Calculated properties

Compound; Case; Functional; Cl z-coordinate relative to the top atoms of the clean slab (positive towards vacuum) [Å]; d_min(Cl–Ru) [Å]; Bader charge on Cl [e]
atomic Cl on the Ru(10-10) surface; 1.4 Cl atoms/nm², most stable site; rev-vdW-DF2; 2.03; 2.38; -0.42